Calculated properties

| Formula | Symmetry | System | Method | Remark | Result |
|---|---|---|---|---|---|
| amorphous indium zinc oxide with an atomic In:Zn ratio of 5:1 | - | O atom (neighbours In at 2.03 Å (which has 6 O), In at 2.03 Å (6 O), In at 2.10 Å (6 O); 3.63 Å from the defect) at an O vacancy holding one H (charge -1; as H on metal; the missing O was bonded to 3 In; nearest metals In at 1.8 Å, In at 2.1 Å, In at 2.4 Å, In at 3.4 Å and In at 3.6 Å) | HSE06 on r²SCAN geometries | such values missed their lab check; a learned potential made the glass; it may ionize in a larger cell; metals trap two of the electrons, and in HSE06 such forms are almost never as stable as charge +1 | C_Q (e²qQ/h) of ¹⁷O 4.36 MHz; EFG asymmetry parameter η 0.15 |
| coordination of the H3SiO4⁻ anion to [Mn(H3SiO4)(H2O)5]⁺ in water to yield neutral [Mn(H3SiO4)2(H2O)4] and release one H2O | - | ligand, in any protonation state: silicate | PBE0-D3(BJ)/SMD//B3LYP-D4 with 12 explicit outer waters | the same calculation in ωB97M-V/SMD missed its lab check; the method's mean absolute error on like measurements is 3.3 log units | log K for binding at 25 °C 1.6 |
| In atom migration along the coincidence-matched Cu(111)/TiN(111) heterointerface with N-terminated TiN | - | surface cell ratio 4:3, misorientation 30°, ε1 = -2.4% and ε2 = -2.4% in TiN | r2SCAN meta-GGA | this method missed its lab check; an idealized interface | excess energy of In on a substitutional site over the most favorable In configuration there 0.05 eV; energy of the In–vacancy complex on Cu sites above the most stable In configuration there 0.00 eV |
| monoclinic HfO2 | P21/c | W dopant on a Hf site adjacent to a Zr dopant on a Hf site, +1 charge state, S = 1/2, symmetry close to C1 | r²SCAN on HSE06 geometries | - | sum of Hf atomic spin populations 0.04 electrons; sum of O atomic spin populations 0.21 electrons; sum of W atomic spin populations 0.75 electrons; sum of Zr atomic spin populations 0.00 electrons |
| Al-doped rutile TiO2 with 1 Al replacing Ti and 1 interstitial H per 8 formula units | - | film orientation: (101), in-plane lattice: clamped to RuO2, space group: P1, configuration: lowest in energy found, axes: ideal rutile cell | DFT-LDA | not checked against measurements; for one orientation of the dopants; the film keeps a shear from its dopants' order | unit-cell edge length a 4.637 angstrom; length of lattice vector b 4.357 angstrom; c 2.921 angstrom |
| solid LaF3 | P-3c1 | etch reaction LaF3(s) + 2 CF3COOH(g) → LaF(CF3COO)2(g) + 2 HF(g) | HSE06-D3(BJ)//r²SCAN+rVV10 | only r2SCAN+rVV10 has a lab check's verdict | ΔE_overall per atom removed 3.96 eV |
| isolated Au adatom on Al(111) under 1.5% biaxial tensile strain | - | - | DFT (PBEsol) | the same calculation in r2SCAN+rVV10 missed its lab check on metal adatoms | Ead, free-atom reference (negative for exothermic adsorption) -3.849 eV |
| Si | - | substitutional Ga adjacent to a Cr interstitial defect, charge +1, spin 2, about Cs symmetry, nucleus: Si with 4 Si at 2.33 to 2.36 Å, 4.85 Å from the atom with the most spin, mean of 2 alike | HSE06 hybrid DFT | the isotropic part lacks core polarization | ²⁹Si HFC Axx (principal value of smallest magnitude) -4.83 MHz; ²⁹Si principal hyperfine coupling constant (intermediate in magnitude) -4.96 MHz; largest-magnitude principal value of the ²⁹Si hyperfine tensor -5.91 MHz |
| HCOOH(ad) → HCOO(ad) + H(ad) on EtCp/Ir(111) (EtCp precoverage 1.9 × 10¹⁴ cm⁻²) | - | supercell area of 1.61 nm² | harmonic transition-state theory on rev-vdW-DF2 | this method missed its lab check on clean surfaces' barriers; any barrier to entering the layer is left out | log10(reaction probability per collision from the gas) at 300 °C, site blocking by the layer ignored -0.1 |
| tetragonal IrO2 | P42/mnm | vanadium diffusion by exchange with a vacancy, replacing iridium, with an iridium-site vacancy as its partner | optB86b-vdW on r²SCAN geometries | not checked against measurements; activation energies built on it missed their lab check | activation energy for migration in three dimensions 4.84 eV; peak energy of the highest impurity–vacancy exchange step, measured from the most strongly bound impurity–vacancy pair 3.61 eV |
| cleavage of Ge–O in Ge(GeH3)(OH)2–OGeH3 by OH⁻ (aq.), native Ge oxide cluster model | - | 3 extra explicit H2O, [etchant] = 1 M, associative pathway | ωB97M-V/SMD//B3LYP-D4 | this method missed its lab check | electronic energy of the reactant complex relative to the isolated reactants -70.5 kJ/mol; electronic energy change from the separated reactants to the first transition state (forming the Ge-O bond) -46.5 kJ/mol; ΔE_elec of the intermediate (adduct) vs. separated reactants -70.6 kJ/mol; electronic energy ΔE of the second TS (rupture of the Ge–O bond) measured from the separated reactants -52.1 kJ/mol; electronic energy of the post-reactive complex measured from the reactants at infinite separation -60.3 kJ/mol |
| amorphous indium gallium zinc oxide with an atomic ratio of In:Ga:Zn = 1:3:6 | - | Ga atom (bonded to 4 O; 2.52 Å from the defect) at interstitial H (charge +1; as a hydroxyl; nearest metals Ga at 2.4 Å, Ga at 2.5 Å, Zn at 2.6 Å, Zn at 2.7 Å and Ga at 2.9 Å) | r2SCAN meta-GGA | such values missed their lab check; a learned potential made the glass | C_Q(⁷¹Ga) 17.9 MHz; EFG asymmetry parameter η 0.74 |